## ordered Cd0.5Hg0.5S(11-20) surface [P3m1, No. 156], 4.2 Å film
GGA-PBEsol results
ionization potential (IP): 5.87 eV